A Cl-for-C substitution in 4H-SiC (4H polytype, charge -1, on the C site with 4 Si at 1.88 to 1.90 Å, atom: C with 4 Si at 1.86 to 1.89 Å, 5.4 Å from the defect) was studied in PBEsol ΔSCF on r2SCAN geometries (remark: such values missed their lab check), where its ΔE_B(C 1s) relative to the same site in the perfect lattice equals -0.42 eV and its C 1s BE shift referenced to the mean over C sites in the pristine host equals -0.45 eV.
Within rev-vdW-DF2//r2SCAN+rVV10, the etch step (*O)2SiF2 + FNO(g) → (*O)SiF3 + *ONO (FNO breaking the Si-O back bond; once the site has reacted with 1 HF) on α-cristobalite SiO₂(101) surface with 4.9 single silanols/nm² (1.63 nm² cell) (remark: r2SCAN+rVV10 missed its lab check on barriers; a lower path may exist) is found to have an activation energy E_a with respect to the adsorbed reactant state of 0.66 eV, a ΔE_TS vs. isolated reactants of 0.18 eV and a backward activation energy E_a,b of 0.33 eV.
Within PBEsol on HSE06 geometries, a Li–N defect pair (Li_Zn–N_O) in indium gallium zinc oxide (InGaZnO₄) in P2/m, No. 10 (Ga and Zn ordered in rows, charge +3, spin 1/2, on the O site with 2 Ga and 2 Zn at a mean 1.99 Å, about C1 symmetry) is found to have a summed spin population Σρ(Ga) of 0.02 electrons, a summed spin population Σρ(In) of 0.02 electrons, a summed spin population Σρ(Li) of 0.03 electrons, a summed spin population Σρ(N) of 0.55 electrons, a summed spin population Σρ(O) of 0.38 electrons and a summed spin population Σρ(Zn) of 0.01 electrons.
Within r2SCAN+rVV10, Al,Si-codoped m-ZrO₂ (P21/c), 12.5% Al and 6.25% Si per cation site, compensating V_O on 3.12% of O sites (stress-free, one quasi-random Zr26Al4Si2O62 cell) (remark: not checked against measurements) is found to have an ε_∞ (mean) of 4.53.